Simulation summary

PBEsol gives L21 MnNi$_{2}$Ge a net magnetization of 0.96 Bohr magnetons per atom.
LDA gives a sheet of MnPtS4 (P2/m) (2 layers) a net magnetization of 0.49 Bohr magnetons per atom.
rVV10 gives the (110) TiAuCu$_{2}$ surface (P4/mmm, no. 123) (8.9 Å thick film) a net magnetization of 0.10 Bohr magnetons per atom.
PBEsol predicts that a (001) film of CoCu2 (about 11 Å thick) has a net magnetization of 0.56 Bohr magnetons per atom.